DFT results

formula & space group & theory & elastic Debye temperature θ_D [K] \\
\hline
HfN2Y & R-3m, No. 166 & PBEsol & 581.5 \\
MgOs2Ti & Cmmm, No. 65 & r2SCAN & 357.0 \\